DFT results

When the boron interstitial (B_i) in the vicinity of the Si(001)–SiO2 interface (structural model 2) (0.6 Å into the Si from interface 1, bonded to 2 O + 1 Si at charge +1, bonded to 2 O + 1 Si at charge -1) is calculated with TASK (remark: one site in one model; one charge is only metastable; includes a wider rearrangement of the stack; not converged with the cell's size; the same calculation in HSE06 missed its lab check), the transition level above valence band of Si (0/-1) is 1.02 eV.